When Ru2AgCu3 [Amm2] (+3% uniaxial strain along [001]) is calculated with HISS, the N(E) within ~0.2 eV of EF is 0.491 states/eV per atom, the ΔE vs. the undeformed cell is 5.264 meV per atom and the uniaxial stress (tension positive) is 3.958 GPa.
We ran r²SCAN on tetragonal Ni4PtRu2Mn [No. 123] (remark: doubtful) and found that its incompressibility is 186 GPa.
When rhombohedral RhMgCa2O6 [No. 148] (-3.6% equibiaxial strain in (0001)) is calculated with PET-OMat-S (machine-learned potential) (remark: not the ground state), the volume is 11.4 Å^3/atom.
We ran rVV10 on monoclinic Pt2VHfSe8 [No. 10] (ferromagnetic configuration) and found that its E_form is -0.57 eV atom⁻¹.